B2 rhodium aluminide, +2% (111) biaxial strain by optPBE-vdW (remark: without LO-TO splitting) → top optical phonon 285 cm⁻¹